{"compound": "K2TlCu3F12", "space_group": "C2/m", "method": "r2SCAN", "maximum sphere-projected spin moment [μ_B]": 0.99}
{"compound": "Cs2Cu3TiF12", "space_group": "P21/c", "method": "r²SCAN+U", "maximum sphere-projected spin moment [μ_B]": 0.80, "avg. spin splitting (VBM − 1 eV to VBM) [eV]": 0.011, "mean spin splitting ⟨ΔEs⟩ of the empty bands (lowest 1 eV) [eV]": 0.002}
{"compound": "Mn(BF4)2", "space_group": "Pnma", "method": "r²SCAN+U", "maximum sphere-projected spin moment [μ_B]": 4.33, "min E(other magnetic orders) − min E(altermagnetic orders) [meV per magnetic atom]": -0.2}
{"compound": "Cr2Rh3Ir4", "space_group": "C2/m", "method": "r2SCAN", "maximum sphere-projected spin moment [μ_B]": 2.51}